Computed values

| Compound | Case | Method | Remark | Result |
|---|---|---|---|---|
| a-HfO₂ (6.7 OH/nm²) | HfCl4 adsorbed on a full inhibitor layer of pinacolborane (bound by HBpin + H* → BC6H12O2* + H2; 3.3 per nm²), less one molecule per cell,, in-plane cell area 1.19 nm² | transition-state theory on HSE06-D3(BJ)//r2SCAN+rVV10 | not checked against measurements; it binds more strongly between the inhibitors; one patch of a glass that a learned potential made; with estimated vibrations | Arrhenius activation energy of molecular desorption (250 °C) 0.64 eV; log10 of the rate constant of molecular desorption in s⁻¹ (150 °C) 8.8; log10 of the rate constant of molecular desorption in s⁻¹ (250 °C) 10.3; log10 of the rate constant of molecular desorption in s⁻¹ (350 °C) 11.3 |
| bare W(110) | reaction [C4H9S]* + HfCp2Me2 → Me* + [C4H9S]Hf(C5H5)2Me (HfCp2Me2 = bis(cyclopentadienyl)dimethylhafnium) at a full inhibitor layer of butanethiol (bound by BuSH → C4H9S* + ½ H2; 6.1 per nm²), 1.48 nm² cell | r2SCAN+rVV10 | not checked against measurements; from a constrained structure, not a true saddle | transition-state energy (relative to the separated reactants) 7.88 eV; activation barrier (from the adsorbed state) 8.32 eV |